Computed values

formula & symmetry & case & theory & result \\
\hline
SO2 & Aea2 & - & HSE06+BSE & binding energy of the lowest direct exciton 3.492 eV; energy of the lowest bright exciton 1.448 eV \\
orthorhombic MgSc$_2$O$_4$ & Cmce, No. 64 & on the lattice of MgLu2O4 & HSE06+BSE & binding energy of the lowest direct exciton 0.540 eV; refractive index at 589 nm with excitons 2.108 \\
Pb6MoW3O18 & R3 & on the lattice of Ba6MoW3O18 & HSE06+BSE & binding energy of the lowest direct exciton 0.830 eV; energy of the lowest bright exciton 3.155 eV; refractive index at 589 nm with excitons 2.505 \\
orthorhombic Mg$_3$MnO$_4$ & Cmmm, No. 65 & on the lattice of Mg3CuO4 & HSE06+BSE & binding energy of the lowest direct exciton 0.513 eV; refractive index at 589 nm with excitons 1.775 \\